Compound; Space group; Case; Method; Remark; Result
tetragonal Mg4MnSTe4; I-4; (100) surface, 4.9-Å-thick slab; HSE06; -; ionization potential 6.05 eV
rhombohedral K4ZnAsP; R3m; Ba-for-K substitution (next to 3 As, 6 K and 1 P), 1 of 16 replaced; LAK; -; "calculated widest gap near the Fermi level 1.326 eV; calculated gap between filled and empty levels 0.000 eV"
tetragonal SrTiPt2Al; I-4m2; Sn-for-Al substitution, 1 of 5 replaced; r2SCAN+SOC; -; substitution energy 0.65 eV
cubic TiTaMoRu; F-43m; W-for-Mo substitution, 1 of 8 replaced; r2SCAN+SOC; -; substitution energy 0.46 eV
tetragonal ordered RuGe0.25Si0.75; P4/mmm; (110) surface, 4.1-Å-thick slab; HSE06; doubtful: it includes the strain energy of another functional's geometry; surface energy 1.95 J/m²
SrCuBi; R3m; Ni substituting for Cu (7-fold site), 1 in 8; mBEEF; -; density of states within about 0.4 eV of the Fermi level 0.214 states/eV per atom
BeHg3Te3S; Pm; -; PBEsol; -; "highest zone-centre vibration of the computed cell 473.1 cm⁻¹; energy of mixing from BeHg3Te4 and BeHg3S4 in the Amm2 structure 26.52 meV/atom"
hexagonal FePdNi6; P-6m2; Pt-for-Ni substitution (site 1 of 2), 1 of 18 replaced; r2SCAN+rVV10; doubtful: it includes the strain energy of another functional's geometry; substitution energy -0.27 eV